First-principles data

RhLa₅Sb₂ in Pnma, Mössbauer signal from 121Sb nuclei by r2SCAN+rVV10 → Sb isomer shift δ (vs. InSb) 1.44 mm/s, e²qQ for Sb 2.54 mm/s, electric field gradient V_zz at Sb -5.80 ×10²¹ V/m², quadrupole asymmetry parameter for antimony 0.24
CaSr₂PN in P4/mmm by HSE06+SOC → intrinsic thermopower at 600 K with a scattering rate proportional to the density of states -735 uV/K, intrinsic thermopower at 900 K with a scattering rate proportional to the density of states -504 uV/K
PaAuCsS₃ in Cmcm, Mössbauer signal from 197Au nuclei by r2SCAN+rVV10 → Au quadrupole splitting -2.07 mm/s, electric field gradient V_zz at Au -19.4 ×10²¹ V/m², quadrupole asymmetry parameter for gold 0.24
LaIrPtP2 in P4/nmm by DFT-r2SCAN → modulus of the iridium nuclear quadrupole coupling e²Qq/h 113 MHz, max. NQR freq. (Ir) 56.7 MHz
Au₂Cs₆ClF₃ in C2/m, Mössbauer signal from 197Au nuclei by r2SCAN+rVV10 → Au quadrupole splitting 2.37 mm/s, electric field gradient V_zz at Au 22.2 ×10²¹ V/m², quadrupole asymmetry parameter for gold 0.22
vacancy-ordered double perovskite PdRb₂Br₆, free holes by HSE06+SOC → Seebeck coefficient S at T = 600 K and doping concentration 1e+18 cm⁻³ 744 uV/K, Seebeck coefficient S at T = 600 K and doping concentration 1e+19 cm⁻³ 546 uV/K, Seebeck coefficient S at T = 600 K and doping concentration 1e+20 cm⁻³ 350 uV/K, Seebeck coefficient S at T = 600 K and doping concentration 1e+21 cm⁻³ 171 uV/K
AlMnCa₂Se₅ in Cmc2₁ by DFT-r2SCAN → rms vibrational amplitude of calcium along a single axis at T = 298 K 0.123 angstrom, rms vibrational amplitude of manganese along a single axis at T = 298 K 0.117 angstrom, rms vibrational amplitude of aluminum along a single axis at T = 298 K 0.110 angstrom, rms vibrational amplitude of selenium along a single axis at T = 298 K 0.116 angstrom
Al₃AuPd₅ in P6₃/mcm by DFT-r2SCAN → electric field gradient V_zz at Au -14.8 ×10²¹ V/m², quadrupole asymmetry parameter for gold 0.00, modulus of the gold nuclear quadrupole coupling e²Qq/h 196 MHz, max. NQR freq. (Au) 98.0 MHz
LaTa2Ir2 in I4/mmm by DFT-r2SCAN → electric field gradient V_zz at Ir -19.8 ×10²¹ V/m², quadrupole asymmetry parameter for iridium 0.00, modulus of the iridium nuclear quadrupole coupling e²Qq/h 391 MHz, max. NQR freq. (Ir) 195 MHz
mullite-type Ga₄Bi₂O₉, free holes by r2SCAN+SOC → Seebeck coefficient S at T = 300 K and doping concentration 1e+18 cm⁻³ 784 uV/K, Seebeck coefficient S at T = 300 K and doping concentration 1e+19 cm⁻³ 586 uV/K, Seebeck coefficient S at T = 300 K and doping concentration 1e+20 cm⁻³ 389 uV/K, Seebeck coefficient S at T = 300 K and doping concentration 1e+21 cm⁻³ 195 uV/K
La2Ti4O11 in C2/c, electrons by HSE06+SOC (remark: The electrons are so heavy that they may hop rather than move in bands, which the calculation assumes) → maximum S²σ/τ at 300 K 8.9 ×10¹⁰ W/(m K² s), maximum S²σ/τ at 600 K 9.2 ×10¹⁰ W/(m K² s)
CaAu2Ga5 in Immm by DFT-r2SCAN → modulus of the gold nuclear quadrupole coupling e²Qq/h 133 MHz, max. NQR freq. (Au) 71.0 MHz
FeMgP₄O₁₂ in C2/c, at T = 300 K by r2SCAN+U → κ_ph 2.6 W m-1 K-1, isotopically pure lattice thermal conductivity 2.6 W m-1 K-1, κ_L at 100 nm grain size 2.1 W m-1 K-1, lattice thermal diffusivity (D_lat) 1.2 mm²/s, heat-capacity-weighted anharmonic phonon linewidth as a percentage of frequency 1.9
LaIrPO in P4/nmm, 193Ir Mössbauer spectrum by DFT-r2SCAN → Ir quadrupole splitting 0.08 mm/s
BiOF (001)/CaHCl (001) by r2SCAN+rVV10 with HSE06 band edges (remark: this method missed its lab check) → conduction band offset ΔE_c (positive if lower in CaHCl) -2.27 eV
NiWP in P6̄2m by DFT-r2SCAN → first (lowest) plasmon energy 23.52 eV, hyperbolic bandwidth 0.00 eV
SnIrSc₂ in P4/mmm by DFT-r2SCAN → modulus of the iridium nuclear quadrupole coupling e²Qq/h 62.3 MHz, max. NQR freq. (Ir) 31.2 MHz
C₃₀H₃₈O₆ in P1̄ by r2SCAN+rVV10 shifted to the HSE06 gap → Abbe's number 4.8
Ga₂CrNb₃C₂ in P3m1 by r2SCAN+SOC → m_L(Cr) with spins along the c direction -0.002 μ_B, chromium orbital moment m_orb for S ∥ a -0.004 μ_B
Mg₂CaN₂ in P3̄m1, O(N) defect, growth conditions most conducive to defect formation by r2SCAN with HSE06 band edges → formation energy at the VBM for charge state +1 -1.09 eV
Pd₆CoV₂ in Fmmm by r2SCAN+SOC → m_L(V) with spins along the c direction 0.017 μ_B, vanadium orbital moment m_orb for S ∥ a 0.016 μ_B, cobalt orbital moment m_orb for S ∥ a 0.069 μ_B
SnCdSbAs in Cc by r2SCAN+rVV10 → u_rms(Sb) along a at 298 K 0.116 angstrom, root-mean-square displacement of antimony atoms along b at 298 K 0.116 angstrom, u_rms,∥c(Sb, 298 K) 0.126 angstrom, u_rms(As) along a at 298 K 0.116 angstrom, root-mean-square displacement of arsenic atoms along b at 298 K 0.116 angstrom, u_rms,∥c(As, 298 K) 0.111 angstrom
BiSb₃Te₆ in R3m, free holes by HSE06+SOC → maximum S²σ/τ at 300 K 17 ×10¹⁰ W/(m K² s), maximum S²σ/τ at 600 K 30 ×10¹⁰ W/(m K² s), maximum S²σ/τ at 900 K 39 ×10¹⁰ W/(m K² s)
AuRu₃Sc₄ in P4/mmm, Mössbauer signal from 197Au nuclei by DFT-r2SCAN → Au quadrupole splitting 0.56 mm/s, electric field gradient V_zz at Au 5.33 ×10²¹ V/m², quadrupole asymmetry parameter for gold 0.00